Calculated properties

Crystal; System; Functional; Remark; Initial-state In 1s binding-energy shift (relative to its element's mean in the defect-free film) [eV]; Initial-state In 1s binding-energy shift (relative to the same atom without the defect) [eV]
amorphous indium gallium zinc oxide with an atomic ratio of In:Ga:Zn = 4:1:1; "In atom (bonded to 5 O and 1 H; to 5 O without the defect; 2.10 Å from the defect) at an O vacancy holding two H (charge 0; as two H on metals; the missing O was bonded to 3 In and 1 Zn; nearest metals In at 2.1 Å, In at 2.1 Å, In at 2.1 Å, In at 3.3 Å and In at 3.8 Å)"; r2SCAN; "not checked against measurements; a learned potential made the glass; includes a lasting rearrangement of the glass; with the core hole its sign may differ"; 0.16; -0.17
amorphous indium gallium zinc oxide with an atomic ratio of In:Ga:Zn = 4:2:3; "In atom (with a share of the trapped electrons; neighbours O at 2.06, 2.11, 2.22 and 2.36 Å; nearest metal In at 2.72 Å; 3.79 Å from the defect) at interstitial H (charge -1; as a hydroxyl; nearest metals Zn at 2.4 Å, Ga at 2.5 Å, Zn at 3.0 Å, In at 3.2 Å and Ga at 3.3 Å)"; r2SCAN; "not checked against measurements; a learned potential made the glass; it may ionize in a larger cell; metals trap two of the electrons, and in HSE06 such forms are almost never as stable as charge +1; includes a lasting rearrangement of the glass; without the cell's charged background, about 0.2 eV higher per unit of positive charge; with the core hole its sign may differ"; -0.04; -0.22
amorphous indium gallium zinc oxide with an atomic ratio of In:Ga:Zn = 5:1:6; "In atom (bonded to 5 O; 2.93 Å from the defect) at interstitial H (charge +1; as a hydroxyl; nearest metals Zn at 2.4 Å, Zn at 2.4 Å, In at 2.5 Å, Zn at 2.8 Å and In at 2.9 Å)"; r2SCAN; "not checked against measurements; a learned potential made the glass; without the cell's charged background, about 0.2 eV higher per unit of positive charge; with the core hole its sign may differ"; 0.38; 0.09
amorphous InGaZnO4 (cooled at 3 K/ps); "In atom (bonded to 4 O and 1 H; to 5 O without the defect; 1.74 Å from the defect) at an O vacancy holding one H (charge +1; as H on metal; the missing O was bonded to 1 In, 1 Ga and 1 Zn; nearest metals In at 1.7 Å, Ga at 2.1 Å, Zn at 2.2 Å, Zn at 2.8 Å and Ga at 3.0 Å)"; r2SCAN; "not checked against measurements; a learned potential made the glass; without the cell's charged background, about 0.2 eV higher per unit of positive charge; with the core hole its sign may differ"; 0.40; -0.03